According to HSE06 ΔSCF on r2SCAN+rVV10 geometries, a surface N atom (bonded to 2 H and Si, and to Si of the adsorbate; donating an H bond to N; level with the adsorbate-free surface's top heavy atom) beside intact adsorbed SiCl2 on β-Si3N4(0001) with 6.0 NH2 and 6.0 NH per nm² (coverage 0.67 per nm²) (remark: its lab check passed, but had no case like this; at best metastable, as a reacted form is lower) has a core-level N 1s binding energy (from the vacuum level of the adsorbate-free surface, calibrated to one measured line) of 403.02 eV and a core-level N 1s binding-energy shift (relative to the substrate's own line) of 2.58 eV.